First-principles data

Crystal	Symmetry	Method	Powder d_eff in the static limit [pm/V]	Directional maximum of static d_SHG for like polarizations [pm/V]
Hg₂SiF₆	#160	r2SCAN, static, by perturbation theory	4.99	11.87